ordered Cd$_{0.6}$Zn$_{0.4}$Te [Cm, No. 8]; WC; mean electron mass 0.07 electron masses
YTaN$_2$O [Pnma, No. 62]; r2SCAN; mean electron mass 0.35 electron masses
Ga$_2$Al$_2$PSb$_3$ [Pmm2, No. 25]; HSE06; mean electron mass 0.15 electron masses
Cd2MgZn3O6 [Cm]; SCAN+rVV10; mean electron mass 0.18 electron masses
MgTiIrGa [F-43m]; r2SCAN+D3(BJ)+SOC (remark: doubtful); mean electron mass 1.10 electron masses
In$_2$Al$_8$N$_8$SbAs [P$\bar{4}$, No. 81]; mBEEF; mean electron mass 0.22 electron masses
Sr$_4$SiGeO$_8$ [F222, No. 22]; r2SCAN; mean electron mass 0.42 electron masses
Sr$_2$MgS$_3$ [P$\bar{3}$m1, No. 164]; PBEsol+D3(BJ); mean electron mass 0.43 electron masses
ordered Mg$_{0.8}$Zn$_{0.2}$Se [I$\bar{4}$m2, No. 119]; BLYP; mean electron mass 0.18 electron masses
Ba$_8$SbAs$_3$H$_4$ [I4mm, No. 107]; HSE06; mean electron mass 0.28 electron masses
Mg$_2$Hg$_2$STe$_3$ [Pm, No. 6]; r2SCAN; mean electron mass 0.12 electron masses
TlAsS$_2$ [P$\bar{1}$, No. 2], sheet, 2L; r2SCAN+rVV10; mean electron mass 0.38 electron masses
NaSr3PbB3N6 [R-3m]; PBEsol; mean electron mass 0.60 electron masses
KTlCdSnTe$_4$ [I222, No. 23]; HISS; mean electron mass 0.32 electron masses
Cs$_2$Cu$_2$Cd$_2$Se$_3$S [Cm, No. 8]; r2SCAN+rVV10; mean electron mass 0.31 electron masses
CsCNSe [Pnma, No. 62]; PBEsol; mean electron mass 0.84 electron masses
LiH$_3$O$_2$ [C2/m, No. 12]; r2SCAN+D3(BJ); mean electron mass 0.55 electron masses
Yb6O6SeS2 [P-31m]; r2SCAN; mean electron mass 0.52 electron masses
ordered Cd$_{0.8}$Hg$_{0.2}$Te [I$\bar{4}$m2, No. 119]; PBEsol; mean electron mass 0.03 electron masses
CaHOAt [C2/m]; LAK; mean electron mass 0.25 electron masses
YLuS$_3$ [Cmcm, No. 63]; mBEEF; mean electron mass 0.57 electron masses
ordered HfS$_{1.5}$Se$_{0.5}$ [Pm, No. 6]; GAM; mean electron mass 0.59 electron masses
Ag$_2$AlGaSTe$_3$ [P1, No. 1]; r2SCAN; mean electron mass 0.14 electron masses
ZnGeSbP [I2$_1$2$_1$2$_1$, No. 24]; HISS (remark: doubtful); mean electron mass 0.20 electron masses